First-principles data

| formula | system | functional | remark | result |
|---|---|---|---|---|
| hydroxylated hexagonal La2O3(0001), with 10.0 OH per nm² | surface O atom (bonded to 2 La, and to Hf of the adsorbate; 0.2 Å below the adsorbate-free surface's top heavy atom) beside the adsorbed product of the step O-H* + Hf(NEtMe)4 → O-Hf(NEtMe)3* + HNEtMe, coverage 0.83 per nm² | PBEsol ΔSCF on r²SCAN+rVV10 geometries | its lab check passed, but had no case like this; one of several forms of this termination; the surface is metastable, as it has a lower form; the substrate's O line converged slowly; the product may have lower forms; a little less sure, as it converged slowly | XPS chemical shift of O 1s from the substrate component 0.53 eV |
| (001)-oriented monoclinic HfO₂ on amorphous SiO₂ | O atom (bonded to 1 H at 0.96 Å, 1 Si at 1.67 Å and 1 Hf at 2.43 Å; bonded to the added H; 1.0 Å into the amorphous SiO2 from the interface) at interstitial H (charge +1; 1.3 Å into the amorphous SiO2 from the interface) in a stack | HSE06 ΔSCF | atoms' shifts narrowly missed their lab check; one small model of the interface | O 1s core-level shift relative to the same atom in the defect-free structure 3.38 eV |
| low-density amorphous InGaZnO₄ (5.24 g/cm³) | O atom (of a hydroxyl; neighbours Zn at 1.91 Å (which has 3 O), Zn at 1.95 Å (4 O); H at 0.968 Å; 0.97 Å from the defect) at interstitial H (charge +1; as a hydroxyl; nearest metals Zn at 2.5 Å, Zn at 2.6 Å, Ga at 3.3 Å, Zn at 3.4 Å and In at 3.4 Å) | r²SCAN ΔSCF | a learned potential made the glass; includes a lasting rearrangement of the glass; without the cell's charged background, about 0.2 eV higher per unit of positive charge | O 1s core-level binding energy shift relative to the O average in the defect-free film 1.03 eV |
| Ga-Zn-O in the amorphous phase (Ga:Zn at. ratio 5:1) | O atom (neighbours Ga at 1.81 Å (which has 4 O), Ga at 1.89 Å (5 O), Ga at 2.03 Å (5 O); 2.26 Å from the defect) at an O vacancy (charge +2; the missing O was bonded to 3 Ga; nearest metals Ga at 2.2 Å, Ga at 2.5 Å, Ga at 2.6 Å, Ga at 3.1 Å and Zn at 3.1 Å) | r²SCAN ΔSCF | not checked against measurements; a learned potential made the glass; without the cell's charged background, about 0.2 eV higher per unit of positive charge | O 1s core-level binding energy shift relative to the O average in the defect-free film 0.45 eV |
| hydroxylated monoclinic HfO2(-111), with 2.3 terminal OH and 2.3 bridging OH per nm² | O atom (bonded to C and Hf; one of 2 alike) of intact adsorbed Hf(OtBu)4, coverage 0.57 per nm² | r²SCAN ΔSCF on r²SCAN+rVV10 geometries | not checked against measurements | core-level O 1s binding-energy shift (relative to O bonded to C and Hf in gaseous Hf(OtBu)4) -0.75 eV; initial-state part of the O 1s shift (relative to O bonded to C and Hf in gaseous Hf(OtBu)4) 0.24 eV; final-state (screening) part of the O 1s shift (relative to O bonded to C and Hf in gaseous Hf(OtBu)4) -0.99 eV |
| HfO₂/Si(001) interface | O atom (bonded to 3 Hf at 1.98 to 2.27 Å; 3.7 Å from the defect's centre; 2.1 Å into the amorphous HfO2 from the interface) at an O vacancy (charge +2; 2.7 Å into the amorphous HfO2 from the interface) in a stack | HSE06 ΔSCF | atoms' shifts narrowly missed their lab check; one small model of the interface; includes a wider rearrangement of the stack; atoms move off their sites | O 1s core-level shift relative to the same atom in the defect-free structure 0.62 eV |
| bare Pt(111) | O atom (bonded to H and C) of intact adsorbed HCOOH, coverage 0.94 per nm² | r²SCAN ΔSCF on r²SCAN+rVV10 geometries | not checked against measurements | O 1s BE shift (adsorbate-free surface WF added, ref. O bound to H and C in HCOOH gas) -1.91 eV; initial-state part of the O 1s shift (relative to O bonded to H and C in gaseous HCOOH, after adding the adsorbate-free surface's work function) 1.26 eV; final-state (screening) part of the O 1s shift (relative to O bonded to H and C in gaseous HCOOH, after adding the adsorbate-free surface's work function) -3.17 eV |
| amorphous In-Ga oxide (In:Ga = 3:1) | O atom (neighbours Ga at 1.91 Å (which has 4 O), Ga at 2.03 Å (5 O), In at 2.31 Å (6 O), In at 2.34 Å (5 O); 2.53 Å from the defect) at an O vacancy holding one H (charge +1; as H on metal; the missing O was bonded to 3 In and 1 Ga; nearest metals In at 2.0 Å, In at 2.1 Å, Ga at 2.1 Å, In at 2.7 Å and Ga at 3.7 Å) | HSE06 ΔSCF on r²SCAN geometries | not checked against measurements; a learned potential made the glass; without the cell's charged background, about 0.2 eV higher per unit of positive charge | O 1s core-level binding energy shift relative to the O average in the defect-free film 0.51 eV |
| orthorhombic Hf₀.₅Zr₀.₅O₂ sandwiched between W(001) electrodes with 6.0 additional O atoms/nm² | O atom (bonded to 1 W at 1.94 Å and 2 Zr at 2.13 to 2.18 Å; 3.2 Å from the defect's centre; 2.0 Å into the orthorhombic Hf0.5Zr0.5O2 from the electrode's outer plane that the polarization points towards) at interstitial N (in the electrode's outer plane that the polarization points towards) in a stack | LAK ΔSCF on r²SCAN geometries | atoms' shifts narrowly missed their lab check; one small model of the interface; the stack has a lower, rebuilt form; atoms move off their sites | O 1s core-level shift relative to the same atom in the defect-free structure 0.19 eV |
| SiO₂ on (112̄0) 4H-SiC | O atom (bonded to 3 Si at 1.71 to 1.90 Å; 2.3 Å from the defect's centre; 0.5 Å into the 4H-SiC from the interface) at a Si vacancy (charge +2; 2.2 Å into the 4H-SiC from the interface) in a stack | HSE06 ΔSCF | atoms' shifts narrowly missed their lab check; one small model of the interface; includes a wider rearrangement of the stack; atoms move off their sites; includes this model's interface dipole | oxygen 1s binding energy minus its average over the interior of the amorphous SiO₂ lacking the defect 1.78 eV |
| amorphous mixed oxide of indium, gallium and zinc in the atomic proportions 1:4:1 | O atom (of a hydroxyl; neighbours Ga at 2.00 Å (which has 5 O), Zn at 2.00 Å (4 O), Zn at 2.12 Å (4 O); H at 0.981 Å; 0.98 Å from the defect) at interstitial H (charge -1; as a hydroxyl; nearest metals Zn at 2.4 Å, Ga at 2.5 Å, Zn at 2.6 Å, Ga at 2.6 Å and In at 3.1 Å) | r²SCAN ΔSCF | a learned potential made the glass; metals trap two of the electrons, and in HSE06 such forms are almost never as stable as charge +1; includes a lasting rearrangement of the glass; without the cell's charged background, about 0.2 eV higher per unit of positive charge | O 1s core-level binding energy shift relative to the O average in the defect-free film 1.10 eV |
| GeO₂/Ge(001) interface | O atom (bonded to 1 H at 1.00 Å and 2 Ge at 1.85 to 1.93 Å; bonded to the added H; 1.7 Å into the amorphous GeO2 from the interface) at interstitial H (charge +1; 1.7 Å into the amorphous GeO2 from the interface) in a stack | PBEsol ΔSCF on HSE06 geometries | atoms' shifts narrowly missed their lab check; one small model of the interface | oxygen 1s binding energy minus its average over the interior of the amorphous GeO₂ lacking the defect 1.78 eV; initial-state contribution to the O 1s core-level shift relative to the mean line position inside defect-free amorphous GeO₂ 1.99 eV; O 1s binding energy shift arising from final-state effects, relative to the average line inside the amorphous GeO₂ in the absence of the defect -0.21 eV |
| amorphous Al2O3 on amorphous In3GaZn2O8 | O atom (bonded to 1 Ti at 1.74 Å, 1 Al at 1.97 Å and 1 In at 2.44 Å; bonded to the added Ti; 0.7 Å into the amorphous In3GaZn2O8 from the interface) at Ti on In's site with added H (charge +2; 1.9 Å into the amorphous In3GaZn2O8 from the interface) in a stack | PBEsol ΔSCF on HSE06 geometries | atoms' shifts narrowly missed their lab check; one small model of the interface | oxygen 1s binding energy minus its average over the interior of the amorphous In₃GaZn₂O₈ lacking the defect 0.47 eV; initial-state contribution to the O 1s core-level shift relative to the mean line position inside defect-free amorphous In₃GaZn₂O₈ 0.34 eV; O 1s binding energy shift arising from final-state effects, relative to the average line inside the amorphous In₃GaZn₂O₈ in the absence of the defect 0.13 eV |
| amorphous In-Zn oxide (In:Zn = 1:2) | O atom (of a hydroxyl; neighbours In at 2.17 Å (which has 5 O), In at 2.33 Å (6 O), In at 2.34 Å (5 O); H at 0.970 Å; 0.97 Å from the defect) at interstitial H (charge +1; as a hydroxyl; nearest metals In at 2.5 Å, In at 2.5 Å, In at 2.6 Å, In at 2.7 Å and In at 3.5 Å) | HSE06 ΔSCF on r²SCAN geometries | a learned potential made the glass; includes a lasting rearrangement of the glass; without the cell's charged background, about 0.2 eV higher per unit of positive charge | O 1s core-level binding energy shift relative to the O average in the defect-free film 1.85 eV |
| Ga-Zn-O in the amorphous phase (Ga:Zn at. ratio 1:5) | O atom (neighbours Zn at 1.82 Å (which has 3 O), Zn at 1.98 Å (4 O), Zn at 2.03 Å (4 O), Zn at 2.03 Å (4 O); 3.03 Å from the defect) at an O vacancy (charge +2; the missing O was bonded to 5 Zn; nearest metals Zn at 2.3 Å, Zn at 2.3 Å, Zn at 2.4 Å, Zn at 2.6 Å and Zn at 2.7 Å) | HSE06 ΔSCF on r²SCAN geometries | not checked against measurements; a learned potential made the glass; includes a lasting rearrangement of the glass; without the cell's charged background, about 0.2 eV higher per unit of positive charge | O 1s core-level binding energy shift relative to the O average in the defect-free film 0.80 eV |
| amorphous mixed oxide of indium, gallium and zinc in the atomic proportions 4:1:1 | O atom (of those within 4 Å) whose 1s level changes most at an O vacancy holding one H (charge -1; with two electrons trapped on metals) | HSE06 ΔSCF on r²SCAN geometries | not checked against measurements; a learned potential made the glass; without the cell's charged background, about 0.2 eV higher per unit of positive charge; most sites may ionize in a larger cell; some sites aren't minima in HSE06; some sites include a lasting rearrangement of the glass; most sites are probably less stable than at charge +1 | O 1s ⟨ΔEb⟩ over 23 sites (zero at the mean O binding energy of the film without defects) -0.37 eV; minimum ΔEB(O 1s) over 23 sites, referenced to the mean for O in the defect-free film -1.02 eV; highest O 1s core-level shift among 23 sites, relative to the mean O 1s binding energy of the defect-free film 1.06 eV; O 1s core-level shift (CLS) from the mean O 1s binding energy of the defect-free film, averaged over the 3 sites with 2 In and 1 Zn nearest neighbours -0.87 eV; site-averaged O 1s CLS in 3-fold indium coordination (6 sites, site BE minus mean O BE in the defect-free film) -0.76 eV; O 1s core-level shift (CLS) from the mean O 1s binding energy of the defect-free film, averaged over the 5 sites with 3 In and 1 Ga nearest neighbours -0.03 eV |